thermal ALD of Ru on Ru(0001) from Ru(chd)(CO)3, then CH3OH, doses: 10 Pa for 2 s then 100 Pa for 10 s, with 5 s purges, chd: 1,3-cyclohexadiene by a mean-field microkinetic model on RPBE//rev-vdW-DF2 (worse than guessing on published processes) (remark: this model missed its lab check; the model has no sink for the precursor's carbon, so any that stays limits growth; unlimited, CVD-like growth from an endless supply of gas, with solid C favoured; not yet steady) => net Ru growth per cycle (400 °C) 820 atoms/nm²